Computed values

compound	space group	case	functional	result	experiment
Tl6MgI10	P-31c	-	r²SCAN+rVV10	crystal density 6.75 g/cm3; decomposition energy (negative if stable) -9 meV atom⁻¹; cohesive energy per atom 2.54 eV per atom	-
monoclinic CuC6N2H8Cl	No. 15	-	r²SCAN+rVV10	crystal density 1.93 g/cm3; decomposition energy (negative if stable) 190 meV atom⁻¹; cohesive energy per atom 4.59 eV per atom	-
triclinic scandium tantalum oxide ScTaO4	No. 2	spin polarisation off	DFT (r2SCAN)	crystal density 7.36 g/cm3; cohesive energy per atom 7.36 eV per atom	-
orthorhombic CaB2O4	No. 40	-	DFT (r2SCAN)	crystal density 3.31 g/cm3; cohesive energy per atom 6.53 eV per atom	CaB2O4 (calciborite, Pccn): density 2.885 g/cm³ (X-ray density)